DFT results

Within PBEsol, lithium sodium sulfate (I-4) is found to have a formation energy per atom of -1.93 eV per atom. Within r2SCAN+D3(BJ), BiSb₃Ge₂O₁₀ (P1) (remark: doubtful: it includes the strain energy of another functional's geometry) is found to have a formation energy per atom of -1.55 eV per atom.